When a Ga atom (bonded to 4 O and 1 H; to 4 O without the defect; 1.78 Å from the defect) at interstitial H (charge -1; as H on metal; nearest metals Ga at 1.6 Å, Ga at 1.8 Å, Ga at 2.8 Å, Ga at 2.9 Å and Ga at 3.0 Å) in glassy Ga$_{2}$O$_{3}$ is calculated with r2SCAN (remark: not checked against measurements; a learned potential made the glass; usually not the lowest form at this charge; without the cell's charged background, about 0.2 eV higher per unit of positive charge; with the core hole its sign may differ), the initial-state Ga 1s binding-energy shift (relative to its element's mean in the defect-free film) is -0.34 eV and the initial-state Ga 1s binding-energy shift (relative to the same atom without the defect) is -0.25 eV.
When a Ga atom (with a share of the trapped electrons; neighbours O at 1.85, 1.86 and 1.92 Å; nearest metal Ga at 2.44 Å; 4.18 Å from the defect) at interstitial H (charge -1; as a hydroxyl; nearest metals Ga at 2.6 Å, Ga at 2.6 Å, Ga at 2.7 Å, Ga at 2.8 Å and Ga at 3.0 Å) in a-InGaO (In:Ga = 1:5) is calculated with r2SCAN (remark: not checked against measurements; a learned potential made the glass; metals trap two of the electrons, and in HSE06 such forms are almost never as stable as charge +1; includes a lasting rearrangement of the glass; without the cell's charged background, about 0.2 eV higher per unit of positive charge; with the core hole its sign may differ), the initial-state Ga 1s binding-energy shift (relative to its element's mean in the defect-free film) is 0.00 eV and the initial-state Ga 1s binding-energy shift (relative to the same atom without the defect) is -0.47 eV.
When a Ga atom (bonded to 5 O; 3.36 Å from the defect) at an O vacancy holding one H (charge +1; as H on metal; the missing O was bonded to 1 In and 3 Ga; nearest metals Ga at 1.9 Å, Ga at 1.9 Å, Ga at 2.2 Å, In at 2.3 Å and Ga at 3.4 Å) in amorphous In-Ga oxide (In:Ga = 1:2) is calculated with r2SCAN (remark: not checked against measurements; a learned potential made the glass; without the cell's charged background, about 0.2 eV higher per unit of positive charge; with the core hole its sign may differ), the initial-state Ga 1s binding-energy shift (relative to its element's mean in the defect-free film) is -0.53 eV and the initial-state Ga 1s binding-energy shift (relative to the same atom without the defect) is 0.07 eV.
We ran r2SCAN on a Ga atom (bonded to 4 O; 3.52 Å from the defect) at interstitial H (charge -1; as a hydroxyl; nearest metals Zn at 2.3 Å, Zn at 2.5 Å, Zn at 2.8 Å, Zn at 3.0 Å and Zn at 3.4 Å) in a-GaZnO (Ga:Zn = 1:5) (remark: not checked against measurements; a learned potential made the glass; metals trap two of the electrons, and in HSE06 such forms are almost never as stable as charge +1; includes a lasting rearrangement of the glass; without the cell's charged background, about 0.2 eV higher per unit of positive charge; with the core hole its sign may differ) and found that its initial-state Ga 1s binding-energy shift (relative to its element's mean in the defect-free film) is -0.26 eV and its initial-state Ga 1s binding-energy shift (relative to the same atom without the defect) is 0.01 eV.